Measurements on Ag (Fm-3m) find a work function of 4.52 eV. the (0001) 4H-Ag surface [#194] (film 7.1 angstroms in thickness) was studied in MS2, where its WF equals 4.49 eV.

Within r2SCAN, the (010) ZrTiSi4 surface [#59] (film 3.6 angstroms in thickness) is found to have a WF of 4.18 eV.

A 2D form of MoSTe [#160] (2-layer) was studied in LDA (remark: doubtful), where its WF equals 5.84 eV.

Within r2SCAN, a (110) thin film of TaC (film thickness ~9 Å) is found to have a WF of 3.92 eV.

Within r2SCAN, the (10-10) HfTiC2 surface [#166] (film 4.6 angstroms in thickness) is found to have a WF of 3.66 eV.

Within PBEsol, the (110) CoCuAl surface [#216] (film 7.9 angstroms in thickness) (remark: doubtful: the cells may differ in a second way, such as a distortion that only some of them made, so their differences needn't come from the stated change) is found to have a WF of 3.68 eV.

Within HSEsol, the (100) surface of marcasite-type RuSb2 [Pnnm] (12.0 Å film) (remark: doubtful: the step to a band edge, which was taken from another method's bands, may not hold here) is found to have a WF of 4.86 eV.

Within PBEsol, the (010) surface of TaNbW2Mo2 [Amm2] (6.8 Å film) is found to have a WF of 4.78 eV.

the (110) Mo2CoNi surface [#47] (film 4.3 angstroms in thickness) was studied in PBEsol, where its WF equals 4.92 eV.

Within PBE+D3(BJ), a sheet of IrAsI [P3m1] (2 layers) (remark: doubtful) is found to have a WF of 4.30 eV.

A (001) film of MoSi2 (about 8 Å thick) was studied in optB86b-vdW, where its WF equals 4.60 eV.

the (001) Ti3CN2 surface [#71] (film 4.5 angstroms in thickness) was studied in PBE, where its WF equals 3.18 eV.

the (101) Hf2Si surface [#140] (film 4.0 angstroms in thickness) was studied in LDA, where its WF equals 3.89 eV.

A (11-20) film of SrGaAl (about 11 Å thick) was studied in AM05, where its WF equals 3.22 eV.

the (010) CoNiGeSi surface [#26] (film 11.6 angstroms in thickness) was studied in PBE, where its WF equals 4.30 eV.

the (010) Nb2W3 surface [#69] (film 4.5 angstroms in thickness) was studied in PBEsol, where its WF equals 4.63 eV.